Computed values

Calculations on m-phase HfO2 with P21/c symmetry (-2% biaxial strain relative to the polar phase's (111) plane, lowest-energy orientation for this phase) with LDA (remark: not checked against measurements; the monoclinic phase is strongly distorted) yield a ΔE relative to the polar Pca2_1 film of 20.7 meV per formula unit.
With transition-state theory on CCSD(T)//PBE0-D3(BJ), we obtain for the gas-phase reaction SiPh(OMe)3 + NH3 → SiPh(NH2)(OMe)2 + MeOH (remark: not checked against measurements; the barrier from the reactants' complex may be much higher) a log10 of the pseudo-first-order rate coefficient (s⁻¹) at 200 °C under 100 Pa of the co-reactant of -12.9, a log10 of the pseudo-first-order rate coefficient (s⁻¹) at 300 °C under 100 Pa of the co-reactant of -10.3 and a log10 of the pseudo-first-order rate coefficient (s⁻¹) at 400 °C under 100 Pa of the co-reactant of -8.5.
Calculations on gaseous Cu(acac)(NH3) (name: (acetylacetonato)(ammine)copper) with ωB97M-V//ωB97X-D3(BJ) (remark: not checked against measurements; the ion is at best metastable) yield an E(neutral) − E(anion) at the optimised anion geometry (weakly bound fragments) of 0.91 eV.
Calculations on an ordered monolayer of the alkyne C20H38 (R-C≡CH → RCC* + ½ H2, R = octadecyl) on clean Cu(111) (grafting density 3.64 molecules/nm², 1 per simulation cell) with BEEF-vdW on rev-vdW-DF2 geometries (remark: not checked against measurements) yield a per-molecule reaction energy ΔEr (from the uncoated surface and gaseous reactant, ΔEr < 0 favorable) of -1.46 eV and a work function of the surface without the monolayer of 4.99 eV.
Calculations on the reaction [C2H3O2]* + Ru(chd)(CO)3 → [C2H3O2]Ru(chd)(CO)2* + CO (Ru(chd)(CO)3 = tricarbonyl(1,3-cyclohexadiene)ruthenium) at a full inhibitor layer of acetic acid (bound by AcOH → C2H3O2* + ½ H2; 5.6 per nm²) on bare TiN(100) surface (1.78 nm² supercell, gas pressure 10 Pa) with transition-state theory on rev-vdW-DF2//r2SCAN+rVV10 (remark: not checked against measurements; from a constrained structure, not a true saddle; its electronic state is in doubt; the final products' energy is unknown; with estimated vibrations) yield a log10 of the net rate per site in s⁻¹ at 150 °C, for this reaction in the absence of competing ones of -50.3, a log10 of the net rate per site in s⁻¹ at 250 °C, for this reaction in the absence of competing ones of -41.2 and a log10 of the net rate per site in s⁻¹ at 350 °C, for this reaction in the absence of competing ones of -35.0.
With r²SCAN, we obtain for the (413) twin/matrix interface in β-Sn (remark: r2SCAN puts another bulk phase lower; a lower structure may exist; may depend on the cell's size) a nearest-neighbor Sn-Sn distance of 2.91 Å.
Calculations on the Sn_{Ga}–O_{i} pair in InGaZnO4 in P2/m, no. 10 (Ga and Zn ordered in rows, charge -1, atom: O with 2 Zn at 1.87 to 1.88 Å, 1 Sn at 1.93 Å and 1 O at 2.44 Å, part of the defect) with PBEsol ΔSCF on r2SCAN geometries (remark: such values missed their lab check) yield an O 1s binding energy minus its site-averaged value in the defect-free lattice of -1.95 eV.
With r2SCAN+rVV10, we obtain for AlMe2Cl adsorbed on hydroxylated α-Al2O3(0001), with 15.3 bridging OH per nm² (adsorbed without dissociation, 0.73/nm²) (remark: not checked against measurements; counts from the monomer, though the vapour can be largely dimers) an adsorption energy, negative when adsorption is favourable of -2.02 eV.
Calculations on an In atom (neighbours O at 2.06, 2.10, 2.17, 2.20 and 2.44 Å; nearest metal In at 3.29 Å; 1.91 Å from the defect) at an O vacancy (charge +1; the missing O was bonded to 4 In; nearest metals In at 1.9 Å, In at 2.2 Å, In at 2.3 Å, In at 2.6 Å and In at 3.6 Å) in In2O3 in the amorphous phase with r²SCAN (remark: a learned potential made the glass; it may ionize in a larger cell; this form is never the stable one in HSE06) yield a site-projected s spin magnetisation (PAW sphere) of 0.026 electrons, an α minus β p-electron population in the atom's PAW sphere of 0.021 electrons and a d spin density integrated over the atom's PAW sphere of 0.005 electrons.
Calculations on the neutral loss of TiCl2(OCH2CF3) from rearranged gaseous TiCl3(OCH2CF3)⁺ yielding Cl⁺ with ωB97M-V//ωB97X-D3(BJ) (remark: not checked against measurements) yield an energy of dissociation at 0 K of 6.03 eV.
Calculations on the reaction Mo(NtBu)2(NMe2)2 → Mo(NtBu)2(NMe2)* + NMe2* (Mo(NtBu)2(NMe2)2 = bis(tert-butylimido)bis(dimethylamido)molybdenum) at a full inhibitor layer of 3-hexyne (bound by hexyne → C6H9* + ½ H2; 3.4 per nm²), less one molecule per cell, on clean W(110) (cell footprint 1.48 nm²) with rev-vdW-DF2//r2SCAN+rVV10 (remark: not checked against measurements; a product has no bond to the surface, and might desorb; other bonds change too; the inhibitors move aside, over an unknown barrier) yield a ΔEr for forming the adsorbed products from the non-interacting reactants of 0.12 eV.
Calculations on the reaction O-H* + Mo(NtBu)2(NMe2)2 → O-Mo(NtBu)(NHtBu)(NMe2)2* (Mo(NtBu)2(NMe2)2 = bis(tert-butylimido)bis(dimethylamido)molybdenum) on native oxide of molybdenum, modeled as amorphous MoO3 with 4.1 OH per nm² (cell footprint 1.46 nm²) with r2SCAN+rVV10 (remark: one patch of a glass that a learned potential made) yield a H–N separation at the saddle point for the bond that forms of 1.28 Å, a Mo–O separation at the saddle point for the bond that forms of 2.06 Å, an O–H separation at the saddle point for the bond that breaks of 1.22 Å and a lower bound on the imaginary frequency along the reaction coordinate at the transition state of 946 1/cm.
With HSE06-D3(BJ)//r2SCAN+rVV10, we obtain for the reaction [C5H8O2]H* + RuO4 → [C5H8O2]ORuO2(OH)* at a full inhibitor layer of pivalic acid (bound by tBuCOOH + NH2* → C5H9O2* + NH3; 3.4 per nm²) on amorphous Si3N4 surface with 4.3 NH2 nm⁻² and 4.3 NH nm⁻² (cell footprint 1.16 nm²) (remark: not checked against measurements; an unconfirmed saddle; its edge-sharing tetrahedra may be unusually reactive; its electronic state is in doubt; one patch of a glass that a learned potential made; the slab has a lower form) an activation energy from the adsorbed state of 1.12 eV.
Calculations on an O atom (bonded to 3 In and 1 Ga at 1.85 to 2.30 Å) in amorphous In-Ga oxide (In:Ga = 3:1) (defect-free, quenched sample 4) with LAK on r2SCAN geometries (remark: such values missed their lab check; a learned potential made the glass) yield a C_Q(¹⁷O) of 2.21 MHz.
Calculations on the gas-phase DEA reaction PI3 + e⁻ → PI2 + I⁻ with r2SCAN-D4//ωB97X-D3(BJ) (remark: not checked against measurements) yield a thermodynamic threshold (T = 0 K) of -1.20 eV.
With scalar-relativistic CCSD(T), we obtain for an isolated neutral La–Bi atom pair (head-on impact, CM-frame energies, lowest electronic state obtained) (remark: not checked against measurements) a classical turning point at 300 eV of 1.069 Å, a classical turning point at 1000 eV of 0.797 Å and a classical turning point at 3000 eV of 0.585 Å.